Calculations on a 5-layer stack of GaS in AbbA BccB CaaC AbbA BccB stacking (site order: bottom to top, uppercase = anion) with DFT (LDA) (remark: not checked against measurements) yield a vdW gap d_vdW between layers 1 and 2 from the bottom (atomic plane to atomic plane) of 3.023 Å, a vdW gap d_vdW between layers 2 and 3 from the bottom (atomic plane to atomic plane) of 3.017 Å, a vdW gap d_vdW between layers 3 and 4 from the bottom (atomic plane to atomic plane) of 3.017 Å and a vdW gap d_vdW between layers 4 and 5 from the bottom (atomic plane to atomic plane) of 3.023 Å.
Calculations on 4L WS2 (AbA-CaC-BcB-CbC) (site order: bottom to top, uppercase = anion) with r²SCAN+rVV10 yield a vdW gap d_vdW between layers 1 and 2 from the bottom (atomic plane to atomic plane) of 3.129 Å, a vdW gap d_vdW between layers 2 and 3 from the bottom (atomic plane to atomic plane) of 3.121 Å and a vdW gap d_vdW between layers 3 and 4 from the bottom (atomic plane to atomic plane) of 3.137 Å.
Calculations on a 4-layer stack of MoS2 in AbA CaC AbA BaB stacking (sites lettered from the bottom, anions in capitals) with DFT (LDA) (remark: not checked against measurements) yield a vdW gap d_vdW between layers 1 and 2 from the bottom (atomic plane to atomic plane) of 2.895 Å, a vdW gap d_vdW between layers 2 and 3 from the bottom (atomic plane to atomic plane) of 2.897 Å and a vdW gap d_vdW between layers 3 and 4 from the bottom (atomic plane to atomic plane) of 2.926 Å.
With optB86b-vdW, we obtain for a 4-layer stack of BN in Ab Bc Ca Ac stacking (site order: bottom to top, uppercase = anion) (remark: not checked against measurements) a vdW gap d_vdW between layers 1 and 2 from the bottom (atomic plane to atomic plane) of 3.258 Å, a vdW gap d_vdW between layers 2 and 3 from the bottom (atomic plane to atomic plane) of 3.251 Å and a vdW gap d_vdW between layers 3 and 4 from the bottom (atomic plane to atomic plane) of 3.275 Å.
Calculations on a stack of α-In2Se3 (fourfold side down), α-In2Se3 (fourfold side down) and α-In2Se3 (fourfold side up) (bottom to top) in AbBcA CbBaC AcBbA stacking (site order: bottom to top, uppercase = anion) with optB86b-vdW (remark: not checked against measurements; rough, as the gap is nearly or fully closed) yield a vdW gap d_vdW between layers 1 and 2 from the bottom (atomic plane to atomic plane) of 2.972 Å and a vdW gap d_vdW between layers 2 and 3 from the bottom (atomic plane to atomic plane) of 3.004 Å.
With optB86b-vdW, we obtain for a 4-layer stack of H-MoTe2 in AbA BcB CaC AbA stacking (site order: bottom to top, uppercase = anion) (remark: not checked against measurements) a vdW gap d_vdW between layers 1 and 2 from the bottom (atomic plane to atomic plane) of 3.446 Å, a vdW gap d_vdW between layers 2 and 3 from the bottom (atomic plane to atomic plane) of 3.447 Å and a vdW gap d_vdW between layers 3 and 4 from the bottom (atomic plane to atomic plane) of 3.446 Å.
Calculations on a 5-layer stack of WSe2 in AbA BcB CaC AbA BaB stacking (site order: bottom to top, uppercase = anion) with optB86b-vdW (remark: not checked against measurements) yield a vdW gap d_vdW between layers 1 and 2 from the bottom (atomic plane to atomic plane) of 3.197 Å, a vdW gap d_vdW between layers 2 and 3 from the bottom (atomic plane to atomic plane) of 3.197 Å, a vdW gap d_vdW between layers 3 and 4 from the bottom (atomic plane to atomic plane) of 3.198 Å and a vdW gap d_vdW between layers 4 and 5 from the bottom (atomic plane to atomic plane) of 3.187 Å.
Calculations on an AbA CaC AbA stacked MoSe2/MoSe2/WSe2 heterostructure with WSe2 on top (sites labeled bottom to top, uppercase for anions and lowercase for cations, strained to the same lattice parameter) with optB86b-vdW (remark: not checked against measurements) yield a vdW gap d_vdW between layers 1 and 2 from the bottom (atomic plane to atomic plane) of 3.167 Å and a vdW gap d_vdW between layers 2 and 3 from the bottom (atomic plane to atomic plane) of 3.187 Å.
With optB86b-vdW, we obtain for a 5-monolayer-thick MoSe2 film stacked AbA/BcB/AbA/BcB/AbA (site order: bottom to top, uppercase = anion) (remark: not checked against measurements) a vdW gap d_vdW between layers 1 and 2 from the bottom (atomic plane to atomic plane) of 3.167 Å, a vdW gap d_vdW between layers 2 and 3 from the bottom (atomic plane to atomic plane) of 3.169 Å, a vdW gap d_vdW between layers 3 and 4 from the bottom (atomic plane to atomic plane) of 3.169 Å and a vdW gap d_vdW between layers 4 and 5 from the bottom (atomic plane to atomic plane) of 3.167 Å.
Calculations on a 4-layer stack of InSe in AbbA BccB AbbA BccB stacking (site order: bottom to top, uppercase = anion) with rev-vdW-DF2 (remark: not checked against measurements) yield a vdW gap d_vdW between layers 1 and 2 from the bottom (atomic plane to atomic plane) of 3.012 Å, a vdW gap d_vdW between layers 2 and 3 from the bottom (atomic plane to atomic plane) of 3.008 Å and a vdW gap d_vdW between layers 3 and 4 from the bottom (atomic plane to atomic plane) of 3.012 Å.
Calculations on a stack of α-In2Se3-type In2S3 (fourfold side down), α-In2Se3-type In2S3 (fourfold side down) and α-In2Se3-type In2S3 (fourfold side up) (bottom to top) in AbBcA BaAcB AcBbA stacking (site order: bottom to top, uppercase = anion) with rev-vdW-DF2 (remark: not checked against measurements; rough, as the gap is nearly or fully closed) yield a vdW gap d_vdW between layers 1 and 2 from the bottom (atomic plane to atomic plane) of 2.927 Å and a vdW gap d_vdW between layers 2 and 3 from the bottom (atomic plane to atomic plane) of 2.810 Å.